crystal	space group	functional	remark	formation energy from the elements [eV per atom]
Ti5Ag	Cmmm	r²SCAN	-	0.07
YRu2GeAs	I4mm	LDA	doubtful: it includes the strain energy of another functional's geometry	-0.72
Sr3Al2SnGe	Imm2	vdW-DF3-opt2	-	-0.56
LiZrIrSn	F-43m	PET-OMat-S (machine-learned potential)	-	-0.77
Cu2B2SSe3	C2	WC	doubtful: it includes the strain energy of another functional's geometry	-0.19
LiMgBi	R-3m	PET-OMat-S (machine-learned potential)	-	-0.39
La2IrAg	P21/m	PBEsol	-	-0.51
Cd2Hg2STe3	R3m	MACE-MPA-0 (machine-learned potential)	-	-0.31